crystal; system; method; remark; result
magnesium- and silicon-codoped wurtzite AlN, with 16.7% and 16.7% of cation sites occupied, respectively; (0001) film at -1% biaxial strain, one quasi-random Al32Mg8Si8N48 cell, lowest unconstrained path found for polarization reversal in 48 formula units; r2SCAN+rVV10; -; "saddle-point volume per cation site 20.99 Å³; lattice parameter ratio c/a of the transition-state structure 1.651; calculated bandgap energy (at the transition state) 3.5 eV"
reaction Ir(C2H4)2(Cp)* → Ir(C2H4)2* + (Cp)* on Ir(111) precovered with 3.7 NH per nm²; 1.61 nm² cell; optB88-vdW//rev-vdW-DF2; "the same calculation in rev-vdW-DF2 missed its lab check on clean surfaces' barriers; the layer has a lower arrangement that the search missed; the search may have missed a lower arrangement of the layer; a lower path, on which other bonds change too, may exist; the clean surface's value is doubtful; the saddle is mainly another motion than the bond's breaking; it binds differently on the clean surface"; transition-state destabilisation relative to the clean surface, both energies referenced to the gas (positive = less stable) 1.06 eV
amorphous Ga-Zn-O with Ga:Zn = 1:5; Zn atom (bonded to 4 O at 1.96 to 2.02 Å), defect-free, quenched sample 7; r2SCAN with semicore states; "such values missed their lab check; a learned potential made the glass"; QCC C_Q for Zn-67 29.9 MHz
adsorbate-free m-HfO2(-111); reaction Hf(acac)4* + 4 H* (on O) → Hf vacancy holding 4 H + Hf(acac)4(g) at a top Hf atom (originally bonded to 6 O), 1.31 nm² cell; r2SCAN+rVV10; "not checked against measurements; a state may be metastable; crowded by its periodic images"; ΔE_des of the etch product 4.14 eV
dehydrated amorphous SiO2 surface exposing strained silicon atoms and bearing 1.4 free OH groups per square nanometer; "C atom (bonded to 3 H and N; one of 6 alike) of intact adsorbed ZrCp(NMe2)3, coverage 0.69 per nm²"; r2SCAN on r2SCAN+rVV10 geometries; "one small patch, and a learned potential made the glass; the surface is metastable, as it has a lower form; partly dissociated, with a bond stretched by over 18%; at best metastable, as a reacted form is lower"; "ground-state q_Bader(C) 0.33 e; atoms-in-molecules (AIM) charge on C with the core vacancy present and its charge counted -0.77 e; screening electrons gained by the adsorbate with the core hole (Bader count, which overstates charge transfer) 0.10; max–min spread in initial-state C 1s chemical shifts among like atoms 0.59 eV"
amorphous oxide with a metal composition of In:Ga:Zn = 4:2:3; "O atom (bonded to 3 In and 1 Zn; 3.63 Å from the defect) at an O vacancy with one H 2.2 Å away (charge -1; as H on metal; the missing O was bonded to 2 In and 2 Ga; the metals nearest to the vacant site are In at 1.5 Å, Zn at 1.7 Å, In at 2.3 Å, Ga at 2.8 Å and Ga at 3.7 Å)"; DFT-r2SCAN; "not checked against measurements; a learned potential made the glass; metals trap two of the electrons, and in HSE06 such forms are almost never as stable as charge +1; without the cell's charged background, about 0.2 eV higher per unit of positive charge; with the core hole its sign may differ"; "ΔE_B(O 1s, initial state) with respect to the pristine-film O average -0.09 eV; defect-induced initial-state shift in the O 1s binding energy of the same atom -0.01 eV"
initially bare cubic TaN(100), then modified (N replaced by 3 Cl: 2.6 per nm²); recoil ejection of Cl from the surface, kick along the outward normal to the Cl atom, which has 1 Cl-Ta bond to the surface and is outermost, 0.77 nm² cell at 0 K, one trajectory after a recoil of 4.493 eV; r2SCAN molecular dynamics; -; "potential energy change at 10.61 fs 0.90 eV; potential energy change at 23.95 fs 2.11 eV; potential energy change at 40.26 fs 2.94 eV; potential energy change at 59.91 fs 3.42 eV; potential energy change at 82.36 fs 3.51 eV"
amorphous Ga-Zn-O with Ga:Zn = 1:2; Zn atom (bonded to 4 O at 1.92 to 1.96 Å), defect-free, quenched sample 3; LAK on r2SCAN geometries; "such values missed their lab check; a learned potential made the glass"; QCC C_Q for Zn-67 20.7 MHz